Simulation summary

When the (001) surface of orthorhombic NiGe (space group Pnma) (11.5 Å thick film) is calculated with DFT-PBE, the work function Φ is 4.43 eV.
When the (010) surface of monoclinic NiAgAl2 (space group C2/m) (8.5 Å thick film) is calculated with vdW-DF, the work function Φ is 4.14 eV.
We ran DFT-PBE on the (110) surface of cubic Li2AgAl (space group F-43m) (6.6 Å thick film) and found that its work function Φ is 3.70 eV.
When a thin film exposing the (0001) face of VSi2 (~8 Å thick) is calculated with PW91, the work function Φ is 4.14 eV.
We ran DFT-PBE on the Br_S defect (site 1 of 3) in a sheet of Mo3SeS5 (dopant: Br, 20%) (remark: doubtful) and found that its work function Φ is 3.87 eV.
We ran DFT (r2SCAN) on the (11-20) surface of trigonal TaNbC (space group P3m1) (6.2 Å thick film) and found that its work function Φ is 3.43 eV.
We ran DFT-PBEsol on the (010) surface of orthorhombic W2GeSi3 (space group Amm2) (4.6 Å thick film) and found that its work function Φ is 4.72 eV.
When the (100) surface of tetragonal MnNbO4 (space group I-4m2) (5.9 Å thick film) is calculated with DFT-PBE, the work function Φ is 5.91 eV.
We ran DFT (LDA) on the (001) surface of orthorhombic MnP (space group Pnma) (5.8 Å film) and found that its work function Φ is 5.12 eV.
When the (0001) surface of Ni3Sn-type Ti3In (7.1 Å thick film) is calculated with revPBE, the work function Φ is 3.69 eV.
Experimentally, FeB (Pnma) has a work function of 3.6 eV. We ran DFT-PBE on the (001) surface of beta-FeB (space group Pnma) (4.0 Å film) and found that its work function Φ is 4.73 eV.
When the (11-20) surface of trigonal PtSeTe (space group P3m1) (9.8 Å thick film) is calculated with DFT-PBEsol, the work function Φ is 4.76 eV.
We ran DFT-PBE on the (111) surface of cubic Au3Cu (space group Pm-3m) (4.6 Å thick film) and found that its work function Φ is 5.22 eV.
We ran DFT-PBEsol on the (100) surface of orthorhombic Pt2GeSi (space group Pmn21) (7.3 Å thick film) and found that its work function Φ is 4.87 eV.
When the (100) surface of monoclinic HfTiMo2Si4 (space group C2/m) (12.5 Å thick film) is calculated with DFT-PBEsol, the work function Φ is 4.02 eV.
We ran DFT-PBEsol on the (110) surface of MgLiSn (space group F-43m) (11.2 Å film) and found that its work function Φ is 4.12 eV.
When the (11-20) surface of Ge3Si2C3 (space group P3m1) (4.9 Å film) is calculated with PW91, the work function Φ is 4.46 eV.
We ran r2SCAN+rVV10 on the (001) surface of Al2Cu (space group C2/m) (13.5 Å film) and found that its work function Φ is 4.19 eV.
When the (11-20) surface of NiAl2 (space group P-3m1) (5.6 Å film) is calculated with DFT-PBEsol, the work function Φ is 4.41 eV.
When the (001) surface of B27 TiSi (10.0 Å thick film) is calculated with WC, the work function Φ is 4.11 eV.
We ran DFT-PBE on the (110) surface of tetragonal Fe2CoNi (space group P4/mmm) (4.1 Å thick film) and found that its work function Φ is 4.73 eV.
When the (010) surface of orthorhombic CuSn4 (space group Ccce) (18.1 Å thick film) is calculated with PBE+D3(BJ), the work function Φ is 4.00 eV.
When a free-standing 2D crystal of trigonal HfTe2 (space group P-3m1) (4-layer) is calculated with PBE+D3(BJ), the work function Φ is 4.75 eV.
We ran DFT (r2SCAN) on a thin film exposing the (11-20) face of ZrWC2 (≈9-Å-thick layer, indices in the ordered crystal's lattice basis) and found that its work function Φ is 3.80 eV.
When a thin film exposing the (100) face of ZrTiSi2 (≈8-Å-thick layer, indices in the ordered crystal's lattice basis) is calculated with DFT-PBE, the work function Φ is 3.71 eV.
When Pb substituting for Sc in a sheet of ScSbS3 (25% Pb) is calculated with DFT-PBE (remark: doubtful), the work function Φ is 6.20 eV.
We ran DFT (r2SCAN) on the (110) surface of tetragonal MnFePtCo (space group P4mm) (4.1 Å thick film) and found that its work function Φ is 4.74 eV.
We ran vdW-DF-cx on the (010) surface of orthorhombic CoPtNi (space group Imm2) (9.1 Å thick film) and found that its work function Φ is 4.83 eV.
We ran DFT-PBEsol on the (100) surface of orthorhombic FeCoPt (space group Imm2) (5.3 Å thick film) and found that its work function Φ is 4.68 eV.
We ran DFT-PBE on the (001) surface of tetragonal Fe4Co (space group I4/mmm) (14.3 Å thick film) and found that its work function Φ is 3.89 eV.
We ran DFT-PBE on the (110) surface of tetragonal RuNiAl2 (space group P4/mmm) (10.5 Å thick film) and found that its work function Φ is 4.80 eV.
When the (10-10) surface of rhombohedral TiNbC2 (space group R-3m) (4.5 Å thick film) is calculated with DFT-PBEsol, the work function Φ is 4.19 eV.